Simulation summary

* PbCdSeTe (R3m): PBE+D3(BJ) E_f -0.18 eV per atom
* SnGe7 (Amm2): PET-MAD-S 1.6 (machine-learned potential) mean atomic volume 24.6 Å3/atom